Simulation summary

At the r²SCAN+rVV10 level, the reaction C4H9S* → C4H9* + S* at a full inhibitor layer of butanethiol (bound by BuSH → C4H9S* + ½ H2; 5.3 per nm²) on W(110) with a (2×1) overlayer of 0.5 ML O in threefold hollow sites (supercell area of 1.70 nm²) shows a d_TS(S–C) of the bond cleaved in the reaction of 2.65 angstrom and a lower bound on the imaginary frequency of the transition state of 115 cm⁻¹.